DFT results

Task: estimate the SevenNet-l3i5+D3(BJ) (machine-learned potential) result for bismuth antimonate (BiSbO4) (Cmmm, orthorhombic) (at 4 gigapascals).
Answer: softest optical mode frequency at q = 0 (negative if unstable) 47.73 1/cm

Task: estimate the MACE-MPA-0 (machine-learned potential) result for zirconium silver zinc carbide (ZrAgZnC2) (I-4m2, tetragonal).
Answer: softest optical mode frequency at q = 0 (negative if unstable) 56.58 1/cm

Q: What does GGA-PBE give for lanthanum lutetium gallium oxide (LaLuGa2O6) (P4/mmm, tetragonal)?
A: The softest optical mode frequency at q = 0 (negative if unstable) is -159.9 1/cm, the ⟨ε_∞⟩ is 4.973, the n_∞ (orientational average) is 2.230 and the double refraction (n_e − n_o) is 0.002.

Q: What does MACE-MPA-0 (machine-learned potential) give for niobium tantalum nitride (Nb3TaN4) (Pm-3m, cubic)?
A: The softest optical mode frequency at q = 0 (negative if unstable) is -186.3 1/cm.

Q: What does GFN1-xTB (tight binding) give for Al4AsP3 (Amm2, orthorhombic) (under biaxial strain of -1.2% in the (001) plane)?
A: The softest optical mode frequency at q = 0 (negative if unstable) is 65.79 1/cm.

Task: estimate the PBE+D4 result for indium gallium selenide (InGaSe2) (P-6m2, hexagonal).
Answer: softest optical mode frequency at q = 0 (negative if unstable) 32.73 1/cm

Task: estimate the SevenNet-0 (machine-learned potential) result for tin titanium oxide (SnTi2O6) (C222, orthorhombic).
Answer: softest optical mode frequency at q = 0 (negative if unstable) -47.01 1/cm

Q: What does GGA-PBEsol give for magnesium cadmium sulfide (MgCdS2) (R3m, rhombohedral) (under biaxial strain of -3% in the (10-10) plane)?
A: The softest optical mode frequency at q = 0 (negative if unstable) is 50.14 1/cm, the ⟨ε_∞⟩ is 5.120 and the n_∞ (orientational average) is 2.263.